Computed values

| Crystal | Space group | Theory | Energy of formation [eV/atom] |
|---|---|---|---|
| double perovskite InO6OsSr2 | - | DFT (r2SCAN) | -2.24 |
| SrCuBi intermetallic | P6_3/mmc, no. 194 | r2SCAN+rVV10 | -0.64 |
| Ge3Te4 | R-3m, no. 166 | HSEsol | -0.03 |
| rubidium lithium scandium fluoride Rb2LiScF6 | Fm-3m, no. 225 | DFT (r2SCAN) | -3.61 |
| MgV4O10 | Amm2 | r2SCAN+U | -2.45 |
| AsCdIn3Te4 | P1, no. 1 | HSEsol | -0.43 |
| BaZn2Sb2 | Pnma | DFT (r2SCAN) | -0.67 |
| lithium lanthanum selenide LiLa3Se4 | Pm-3m, no. 221 | r2SCAN+rVV10 | -2.13 |
| zirconium cobalt phosphide ZrCoP | Pnma, no. 62 | DFT (r2SCAN) | -1.14 |
| SbSc6Se4 | Cmcm, no. 63 | r2SCAN+rVV10 | -1.56 |
| zirconium carbide Zr5C4 | R-3m, no. 166 | DFT (r2SCAN) | -0.91 |
| cubic double perovskite AlNbO6Sr2 | - | r2SCAN+rVV10 | -3.37 |